MS1 run on double perovskite Sr2AlTaO6 in Fm-3m, In substituting for Sr, 12.5% In finished: total magnetic moment per cell = 0.998 μB, highest spin magnetic moment among all atomic sites = 0.521 μB
GGA-PBEsol run on MgHfTi2O7 in C2, #5, neutral Ti monovacancy, supercell of 33 atoms finished: total magnetic moment per cell = 4 μB, highest spin magnetic moment among all atomic sites = 0.897 μB
r²SCAN run on In7P3As4 in R3, #146, Ge on the As site (site 2 of 2), 1/8 substitution (remark: doubtful) finished: total magnetic moment per cell = 0.250 μB, highest spin magnetic moment among all atomic sites = 0.043 μB
r²SCAN run on alpha-quartz SiO2, Li on the Si site, dopant: Li, 4.17% finished: total magnetic moment per cell = 3 μB, highest spin magnetic moment among all atomic sites = 0.672 μB
r²SCAN+rVV10 run on Nb3WS8 in Cm, #8, vanadium on the Nb site (site 2 of 3), 1/9 substitution (remark: doubtful) finished: total magnetic moment per cell = 2.842 μB
GGA-PBEsol run on Mg15Co in P-6m2, Li substituting for Mg (site 5 of 5), 1 in 45 (remark: doubtful) finished: total magnetic moment per cell = 2.751 μB
LDA run on SnGe12Si3 in P3m1, #156, neutral Ge monovacancy (site 5 of 12), supercell of 64 atoms (remark: doubtful) finished: total magnetic moment per cell = 0.196 μB, highest spin magnetic moment among all atomic sites = 0.063 μB
r²SCAN run on wolframite-type ScTaO4 in P2/c, #13, Nb on the Sc site, 1/4 substitution finished: total magnetic moment per cell = 2 μB, highest spin magnetic moment among all atomic sites = 1.039 μB
GGA-PBEsol run on SnSi2 in P2/m, As substituting for Si (site 2 of 4), 1 in 16 (remark: doubtful) finished: total magnetic moment per cell = 0.116 μB, highest spin magnetic moment among all atomic sites = 0.017 μB
optPBE-vdW run on Ba3W2O9 in R-3c, #167, Rh on the W site, 1/4 substitution finished: total magnetic moment per cell = 3 μB, highest spin magnetic moment among all atomic sites = 1.266 μB
r²SCAN run on Ti2Si3C5 in I-4m2, #119, B on the C site (next to 2 Si and 2 Ti), 1/25 substitution finished: total magnetic moment per cell = 1 μB, highest spin magnetic moment among all atomic sites = 0.296 μB
rVV10 run on Mn2GeI6 in P-31m, #162, neutral interstitial Cu atom, supercell of 27 atoms (remark: not the ground state) finished: total magnetic moment per cell = 29 μB, highest spin magnetic moment among all atomic sites = 4.489 μB